With rev-vdW-DF2, we obtain for Mo(CH2CHCH)Cp(CO)2 adsorbed on Mo(110) a C-H bond length within the adsorbate of 1.15 Å and a longest C-O bond length within the adsorbate of 1.36 Å.

With HSE06, we obtain for Si substituting for Zr in m-ZrO₂ (most stable configuration of each charge state) (remark: the supercell may bias an open shell's anisotropy; it may have changed its form; not checked against measurements) a change in formation energy at -2% biaxial strain in the (001) plane (charge +1, Fermi level at the valence band top) of -527 meV.

With r2SCAN, we obtain for a single N-for-O substitution in an amorphous oxide with cation composition In:Ga:Zn = 1:4:1 (at an O site with original bond lengths of 1.81 and 1.91 Å (Ga–O) and 2.12 Å (In–O)) (remark: a learned potential made the glass; not checked against measurements, and a related check on crystals missed; a single hole may be bound too weakly; one site in one model) a transition level below conduction band (+1/0) of 0.83 eV, a transition level below conduction band (0/-1) of 0.88 eV, a transition level above valence band (+1/0) of 0.73 eV and a transition level above valence band (0/-1) of 0.69 eV.

Calculations on tetragonal (P42/nmc) Hf₀.₅Zr₀.₅O₂ doped with Si on 3.12% of the cation sites, plus uncompensated vacancies on 1.56% of the O sites (cell and ions relaxed to zero stress, single Zr₁₆Hf₁₅SiO₆₃ SQS cell) with r2SCAN (remark: not checked against measurements) yield a mean optical permittivity of 5.04.

With scalar-relativistic r2SCAN, we obtain for an isolated Ti⁰–Se⁰ atom pair (titanium projectile, selenium target at rest, energies in the laboratory system, classical scattering by the repulsive branch of the lowest state identified) (remark: not checked against measurements) a nuclear stopping cross section (at 161 eV) of 294 eV Å², a nuclear stopping cross section (at 482 eV) of 535 eV Å², a nuclear stopping cross section (at 1606 eV) of 887 eV Å² and a nuclear stopping cross section (at 4818 eV) of 1330 eV Å².

With ωB97M-V//r2SCAN+rVV10, we obtain for the reaction O-Hf(C5H5)(NMe2)2* + H2 → O-HfH(C5H5)(NMe2)* + HNMe2 (co-reactant's ligand exchange; following O-H* + HfCp(NMe2)3 → O-Hf(C5H5)(NMe2)2* + HNMe2; the grafted Hf is bonded to one O of the surface) on alpha-cristobalite SiO₂ (101) surface, single silanol coverage 4.9 /nm² (1.63 nm² supercell) (remark: r2SCAN+rVV10 missed its lab check on barriers; a lower path may exist; other bonds change too) a reverse barrier (from the adsorbed products) of 1.18 eV and an overall barrier (largest rise from any state to a later one, desorption included) of 1.14 eV.

Calculations on a surface Y atom (bonded to 5 O, and to N of the adsorbate; 1.1 Å below the adsorbate-free surface's top heavy atom) beside the adsorbed product of the step OH* + aniline → NHPh* + H2O on hydroxylated bixbyite Y₂O₃(111) surface with 3.1 bridging OH groups per nm² (surface coverage 0.52 nm⁻²) with HSE06 ΔSCF on r2SCAN+rVV10 geometries (remark: its lab check passed, but had no case like this; its calibration, in a metal, may not carry over; the product may have lower forms; less sure for a transition metal in a compound) yield a core-level Y 3d5/2 binding energy (from the vacuum level of the adsorbate-free surface, calibrated to one measured line) of 160.37 eV.

Calculations on S on O's site in bixbyite In2O3 (Ia-3) (charge +1, spin 1/2, about C1 symmetry, nucleus: In with 6 O at 2.16 to 2.23 Å, 3.5 Å from the atom with the most spin) with DD-PBE0 on HSE06 geometries (remark: this charge is never the stable one; the isotropic part lacks core polarization) yield an isotropic ¹¹⁵In hyperfine coupling a of -52.5 MHz and an axial ¹¹⁵In hyperfine coupling b (A∥ = a + 2b) of -1.32 MHz.

With PBEsol, we obtain for the band of the N-H stretch of weakly hydrogen-bonded NH bonded to two Si (one mode per cell) at the reacting site after the step N-H* + SiMe3(NMe2) → N-SiMe3* + HNMe2 on Si(100)-2×1 saturated with one NH₂ and one H per dimer (NH₂ groups aligned on one side of the row) (1.2 nm² surface cell) (remark: not checked against measurements; the product may have lower forms) an infrared intensity (per cell, field normal to the surface) of 0.7 km/mol.

With r2SCAN, we obtain for iron on the tantalum sublattice at the (0001) stacking fault in TaSi₂ (P6₂22, #180) (displacement vector 1/6[21̄1̄0]) a Bader charge of Fe (on the site nearest the fault plane) of 0.28 e, a distance from Fe to its nearest atom (on the site nearest the fault plane) of 2.542 Å, a Bader charge of Fe (far from the fault) of 0.25 e, a distance from Fe to its nearest atom (far from the fault) of 2.53 Å and a relaxation volume (far from the fault) of -5.5 Å³.

With HSE06 on r2SCAN geometries, we obtain for a Ga atom (bonded to 5 O at 1.88 to 2.05 Å) in amorphous multicomponent oxide with In, Ga and Zn cations in a mole ratio of 4:2:3 (sample 5, generated by quenching, no defect introduced) (remark: such values missed their lab check; a learned potential made the glass) a quadrupole coupling C_Q of ⁷¹Ga of 9.9 MHz.

With r2SCAN+rVV10, we obtain for (Zn, Ti)-codoped w-GaN with Zn on 16.7% and Ti on 16.7% of cation sites ((0001) thin film under +2% biaxial strain, one quasirandom Ga₃₂Zn₈Ti₈N₄₈ supercell) (remark: not checked against measurements) a longitudinal sound speed along c at open circuit of 7.27 km/s.